gaseous SnCl2(py), name: dichloro(pyridine)tin | binary-encounter-Bethe (BEB) theory on Hartree-Fock orbitals with an ωB97M-V threshold (remark: not checked against measurements) | electron-impact ionization rate constant (Maxwellian EEDF, Te = 2 eV): 7.4e-16 m³/s | electron-impact ionization rate constant (Maxwellian EEDF, Te = 3 eV): 5.5e-15 m³/s | electron-impact ionization rate constant (Maxwellian EEDF, Te = 5 eV): 3.3e-14 m³/s | electron-impact ionization rate constant (Maxwellian EEDF, Te = 10 eV): 1.6e-13 m³/s